{"formula": "PI₃", "sg": "#148", "xc": "LDA (VWN)", "electron effective mass [m₀]": 0.61}
{"formula": "(010) orthorhombic SnS surface", "sg": "#62", "case": "8.1 Å slab", "xc": "DFT (LDA)", "calculated band-gap energy [eV]": 1.01, "lab value": "bulk SnS (orthorhombic, Pnma): band gap 1.1 eV (approximate)"}